Task: estimate the HSE06-D3(BJ)//r2SCAN+rVV10 result for the reaction O-H* + Ru(EtCp)2 → O-Ru(EtCp)* + EtCpH (Ru(EtCp)2 = bis(ethylcyclopentadienyl)ruthenium) at a full inhibitor layer of trimethoxy(phenyl)silane (bound by SiPh(OMe)3 + H* → SiC8H11O2* + CH4O; 2.1 per nm²), less one molecule per cell, on non-crystalline SiO2 with 4.1 surface OH groups per square nanometer (1.45 nm² periodic slab model) (remark: not checked against measurements; one patch of a glass that a learned potential made; the reference layer relaxed to a lower form; the slab has a lower form).
Answer: ETS relative to the separated reactants 1.10 eV, activation barrier from the adsorbed state 2.15 eV, ΔE, separated reactants → adsorbed products 0.54 eV and net reaction energy with reactants and products at infinite separation 2.12 eV

Task: estimate the r2SCAN+rVV10 result for the reaction [C5H7O2]* + Mo(CO)6 → [C5H7O2]Mo(CO)5* + CO at a full inhibitor layer of acetylacetone (enol) (bound by Hacac + OH* → C5H7O2* + H2O; 3.6 per nm²), less one molecule per cell, on amorphous Al2O3 with 7.2 OH per nm² (1.11 nm² cell) (remark: not checked against measurements; one patch of a glass that a learned potential made; the slab has a lower form).
Answer: ETS relative to the separated reactants 0.79 eV, activation barrier from the adsorbed state 1.29 eV, ΔE, separated reactants → adsorbed products 0.32 eV and net reaction energy with reactants and products at infinite separation 0.43 eV